Calculated properties

scalar-relativistic ωB97M-V gives the Sr + Mo system (two neutral atoms in free space) (lowest-energy state found, with respect to the isolated atoms) (remark: not checked against measurements; the basis may hold a barely bound electron too tightly) an energy relative to the separated atoms at R = 0.35 Å of 6579.4 eV.

transition-state theory on rev-vdW-DF2//r²SCAN+rVV10 predicts that the reaction N-H* + MoO2Cl2 → N-MoO2Cl* + HCl at a full inhibitor layer of butanoic acid (bound by nPrCOOH + NH2* → C4H7O2* + NH3; 4.3 per nm²) on amorphous Si₃N₄ film surface with NH₂ and NH site densities of 4.3 and 4.3 nm⁻², respectively (10 Pa gas pressure, 1.16 nm² cell) (remark: not checked against measurements; its edge-sharing tetrahedra may be unusually reactive; one patch of a glass that a learned potential made; the slab has a lower form; with estimated vibrations) has an activation energy for reaction out of the adsorbed state from the Arrhenius equation at 400 °C of 1.46 eV, a log10(k/s⁻¹) from the adsorbed state at 400 °C of 2.3, a common logarithm of the rate coefficient for the reverse process (per second) at 400 °C of 7.7, an Arrhenius desorption energy E_des of the gaseous product, T = 400 °C of 0.42 eV, a log10(k_des/s⁻¹) of the gaseous product at 400 °C of 12.1 and a log10 of the reactive sticking coefficient at 400 °C of -9.6.

scalar-relativistic ωB97M-V predicts that an isolated pair of neutral Li atoms (lowest electronic state found, relative to the separate atoms) (remark: not checked against measurements) has an energy relative to the separated atoms at R = 2 Å of -0.412 eV and an energy relative to the separated atoms at R = 2.2 Å of -0.744 eV.

ωB97M-V//r²SCAN+rVV10 with a CCSD(T) cluster correction predicts that the reaction N-H* + SiMe3(NMe2) → N-SiMe3* + HNMe2 (first ligand exchange) on Si(100)-(2×1) with one NH₂ and one H per dimer, all NH₂ on the same side of the dimer row (1.18 nm² supercell) (remark: not checked against measurements) has an adsorption energy before reaction (negative if bound) of -0.54 eV, a reaction energy ΔE, separated reactants → separated products of -0.40 eV, a reaction energy from separated reactants to adsorbed products, before desorption of -0.84 eV and an energy required to desorb the gaseous product of 0.44 eV.

DFT (r2SCAN) predicts that Al-site Cr at the energy barrier top for 1/6[112̄] shear on (111) in Al (space group Fm3̄m) has a magnetic moment of the chromium atom on the lattice site closest to the fault of 3.06 Bohr magnetons and a local magnetic moment on Cr in the bulk-like region away from the fault of 2.94 Bohr magnetons.

rev-vdW-DF2//r²SCAN+rVV10 gives the etch step (*O)2SiF2 + HF(g) → (*O)SiF3 + *OH (HF breaking the Si-O back bond; once the site has reacted with 1 HF) on hydroxylated α-cristobalite SiO₂(101) surface with a single-silanol density of 4.9 OH/nm² (1.63 nm² supercell) (remark: r2SCAN+rVV10 missed its lab check on barriers; a higher saddle may lie on the way) an intrinsic barrier from the adsorbed state of 1.39 eV, a transition-state energy relative to the separated reactants of 0.79 eV and an energy barrier for the back reaction of 1.01 eV.

DFT (r2SCAN) predicts that an In atom (bonded to 6 O; 3.32 Å from the defect) at an O vacancy (charge 0; the missing O was bonded to 1 In, 1 Ga and 2 Zn; nearest metals In at 1.7 Å, Zn at 1.9 Å, Zn at 2.1 Å, Ga at 2.6 Å and In at 3.3 Å) in InGaZnO₄ in the amorphous phase (remark: such values missed their lab check, which had only other elements; a learned potential made the glass) has a C_Q(¹¹⁵In) of 128 MHz and an EFG tensor asymmetry of 0.76.

a collision-limit estimate on ωB97M(2)//PBE0-D3(BJ) gives the gas-phase reaction TiF4(SMe2) → TiF4 + Me2S (remark: not checked against measurements) a log10 of the upper-bound first-order rate constant (s⁻¹) in the high-pressure limit at 200 °C of 11.7 and a log10 of the upper-bound first-order rate constant (s⁻¹) in the high-pressure limit at 300 °C of 12.7.